Calculated properties

We ran DD-r²SCANH with spin-orbit coupling on Cs1 Cu3 Se2 (P-3m1, trigonal) and found that its energy by which the lowest direct gap exceeds the band gap with the DD-r2SCANH functional is 0.03 eV.
We ran DD-r²SCANH on B1 F4 Na1 (I-42m, tetragonal) and found that its energy by which the lowest direct gap exceeds the band gap with the DD-r2SCANH functional is 0.57 eV.
When O3 Rh2 (R-3m, rhombohedral) is calculated with DD-r²SCANH with spin-orbit coupling, the energy by which the lowest direct gap exceeds the band gap with the DD-r2SCANH functional is 0.64 eV.
When Lu1 O8 Ta2 Tl1 (C2, monoclinic) is calculated with DD-r²SCANH with spin-orbit coupling, the energy by which the lowest direct gap exceeds the band gap with the DD-r2SCANH functional is 0.00 eV.
We ran DD-r²SCANH with spin-orbit coupling on Sn2P2S6 (Pc) and found that its energy by which the lowest direct gap exceeds the band gap with the DD-r2SCANH functional is 0.16 eV.
We ran DD-r²SCANH on Mg1 O7 S2 (Cmcm, orthorhombic) and found that its energy by which the lowest direct gap exceeds the band gap with the DD-r2SCANH functional is 0.00 eV.
When SO3I2Cl (C2/m) is calculated with DD-r²SCANH with spin-orbit coupling, the energy by which the lowest direct gap exceeds the band gap with the DD-r2SCANH functional is 0.14 eV.
We ran DD-r²SCANH with spin-orbit coupling on Br3 Sc1 (R-3c, rhombohedral) and found that its energy by which the lowest direct gap exceeds the band gap with the DD-r2SCANH functional is 0.04 eV.